Calculated properties

compound; space group; theory; remark; E_f [eV atom⁻¹]; experiment
Mg2ZnO3; C2/m; vdW-DF-cx; doubtful: it includes the strain energy of another functional's geometry; -2.50; -
Au2PdCuIn2; C2; GGA-PBEsol; -; -0.20; -
K2O; Pnma; LDA; doubtful: it includes the strain energy of another functional's geometry; -1.29; K2O (Fm-3m): formation enthalpy = -361.5 kJ/mol (298 K)
Zr2BS MAX phase; -; HSE; doubtful: it includes the strain energy of another functional's geometry; -1.38; -